First-principles data

Q: What does DFT-PBEsol give for SrLaAgSe3 (C2/m) (ε_biax = +0.75% in the (010) plane)?
A: The E(ε) − E(0) is 0.727 meV per atom and the direction-averaged in-plane stress σ_ip (positive for tension) is 0.590 GPa.

Q: What does MACE-MPA-0 (machine-learned potential) give for Co3Pt (I4/mmm) (uniaxial [001] strain of -1.5%)?
A: The E(ε) − E(0) is 2.019 meV per atom and the stress along the uniaxial loading direction (positive for tension) is -3.510 GPa.

Q: What does DFT-PBEsol give for Ge2Bi2Te5 (Cm) (+1.6% biaxial strain in (100), no Poisson relaxation)?
A: The E(ε) − E(0) is 4.697 meV per atom and the direction-averaged in-plane stress σ_ip (positive for tension) is 1.502 GPa.

Task: estimate the mBEEF result for IrSiP (Pmn21) (ε_biax = -0.75% in the (010) plane).
Answer: E(ε) − E(0) 2.109 meV per atom and direction-averaged in-plane stress σ_ip (positive for tension) -2.993 GPa

Q: What does MACE-MPA-0 (machine-learned potential) give for Ir3Co (I4/mmm) (uniaxial [001] strain of +2%)?
A: The E(ε) − E(0) is 6.931 meV per atom and the stress along the uniaxial loading direction (positive for tension) is 8.119 GPa.

Task: estimate the DFT-r2SCAN result for Li14P2N6O3 (P-3) (ε_biax = -2.4% in the (0001) plane).
Answer: E(ε) − E(0) 8.119 meV per atom and direction-averaged in-plane stress σ_ip (positive for tension) -5.779 GPa

Q: What does MEAM (force field) give for Pd7Al (I4/mmm) (ε_biax = -0.8% in the (001) plane)?
A: The E(ε) − E(0) is 0.864 meV per atom and the direction-averaged in-plane stress σ_ip (positive for tension) is -1.128 GPa.

Q: What does PET-MAD-S 1.6 (machine-learned potential) give for Hf3GeN (Cmcm) (ε_biax = +0.8% in the (100) plane)?
A: The E(ε) − E(0) is 2.192 meV per atom and the direction-averaged in-plane stress σ_ip (positive for tension) is 2.618 GPa.